Within hybrid DFT (HSE06), TaPt (Cmcm, #63) is found to have a density of states within about 0.2 eV of the Fermi level of 0.603 states/eV per atom and a mean Fermi velocity of 4.278 10⁵ m/s.